{"formula": "CaBi2HfO6", "sg": "R3, #146", "xc": "DFT (r2SCAN)", "formation energy [eV/atom]": -2.41}
{"formula": "ordered MnS0.25Se0.75", "sg": "Cm, #8", "xc": "MACE-MPA-0 (machine-learned potential)", "remark": "not the ground state", "formation energy [eV/atom]": -0.43}
{"formula": "LiLaNI", "sg": "R3m, #160", "xc": "RPA@r2SCAN", "remark": "doubtful: it includes the strain energy of another functional's geometry", "formation energy [eV/atom]": -1.32}
{"formula": "ZnSiSb2", "sg": "I-42d", "xc": "PET-MAD-S 1.6 (machine-learned potential)", "formation energy [eV/atom]": -0.03}
{"formula": "Rb2SeCl4I2", "sg": "I4/mmm, #139", "xc": "DFT-PBEsol", "formation energy [eV/atom]": -1.10}
{"formula": "Rb4AuBr3", "sg": "Cmmm, #65", "xc": "BEEF-vdW", "formation energy [eV/atom]": -1.59}
{"formula": "LaC3O6H3", "sg": "R3m, #160", "xc": "vdW-DF-C09", "formation energy [eV/atom]": -1.54}
{"formula": "NbPt2S6", "sg": "C2/m, #12", "xc": "rVV10", "formation energy [eV/atom]": -0.60}
{"formula": "Li2O", "sg": "P4_2/mnm, #136", "experiment": "Li2O (fluorite type, Fm-3m): formation enthalpy = -142.4 kcal/mol (298 K)", "xc": "DFT (r2SCAN)", "formation energy [eV/atom]": -1.97}
{"formula": "ordered Ga0.2Al0.8N", "sg": "Imm2, #44", "xc": "PET-OMAD-S (machine-learned potential)", "formation energy [eV/atom]": -1.30}
{"formula": "Fe6Co4NiPd", "sg": "C2/m", "xc": "PET-OMat-S (machine-learned potential)", "formation energy [eV/atom]": 0.02}
{"formula": "ordered Sn0.2Ge0.1Si0.7", "sg": "R3m, #160", "xc": "SevenNet-0 (machine-learned potential)", "formation energy [eV/atom]": 0.10}
{"formula": "LaNi3ZnAl", "sg": "P2/m, #10", "xc": "BLYP", "formation energy [eV/atom]": -0.47}
{"formula": "Mg3InN3", "sg": "P4/mmm, #123", "xc": "DFT (LDA)", "formation energy [eV/atom]": -0.72}
{"formula": "MoNiSi2", "sg": "P4/nmm, #129", "xc": "DFT (r2SCAN)", "formation energy [eV/atom]": -0.48}
{"formula": "KLi2VSe4", "sg": "I-42m, #121", "xc": "DFT-PBEsol", "formation energy [eV/atom]": -0.92}
{"formula": "La2InTe", "sg": "P4/mmm, #123", "xc": "hybrid DFT (HSE06)", "formation energy [eV/atom]": -1.14}
{"formula": "ordered Mg0.25Cd0.75O", "sg": "P-43m, #215", "xc": "DFT (r2SCAN)", "formation energy [eV/atom]": -1.60}
{"formula": "Ga7P3As2Sb2", "sg": "R3m, #160", "xc": "PET-OMat-S (machine-learned potential)", "formation energy [eV/atom]": -0.26}
{"formula": "Mg2AuInSe4", "sg": "Cm, #8", "xc": "WC", "formation energy [eV/atom]": -0.71}
{"formula": "Cu2SiSe3", "sg": "Cc", "xc": "OFR2", "formation energy [eV/atom]": -0.30}
{"formula": "Cu3GeN", "sg": "Pm-3m, #221", "xc": "DFT (LDA)", "formation energy [eV/atom]": 0.33}
{"formula": "TaPdS2", "sg": "R-3m, #166", "xc": "DFT-PBEsol", "formation energy [eV/atom]": -0.79}
{"formula": "Sc2RuPd", "sg": "P4/mmm, #123", "xc": "rev-vdW-DF2", "formation energy [eV/atom]": -0.86}
{"formula": "BaPb3Se4", "sg": "Cmmm, #65", "xc": "DFT (LDA)", "remark": "doubtful: it includes the strain energy of another functional's geometry", "formation energy [eV/atom]": -0.90}
{"formula": "ordered Zr0.5Ti0.5O", "sg": "P321, #150", "xc": "DFT-PBEsol", "formation energy [eV/atom]": -2.71}
{"formula": "CdInAlTe4", "sg": "I-4", "xc": "WC", "remark": "doubtful: it includes the strain energy of another functional's geometry", "formation energy [eV/atom]": -0.35}
{"formula": "PdPt5Cu2", "sg": "I4/mmm, #139", "xc": "DFT (LDA)", "remark": "doubtful: it includes the strain energy of another functional's geometry", "formation energy [eV/atom]": -0.09}
{"formula": "BaGeAs2O8", "sg": "C2/m, #12", "xc": "hybrid DFT (HSE06)", "formation energy [eV/atom]": -1.82}
{"formula": "HfTi2Pt9", "sg": "P-3m1, #164", "xc": "DFT-PBEsol", "formation energy [eV/atom]": -0.95}
{"formula": "Ga3PAs2", "sg": "Pmm2, #25", "xc": "DFT-PBEsol", "formation energy [eV/atom]": -0.34}
{"formula": "Ta2MoVC4", "sg": "Pmm2, #25", "xc": "SevenNet-l3i5 (machine-learned potential)", "formation energy [eV/atom]": -0.19}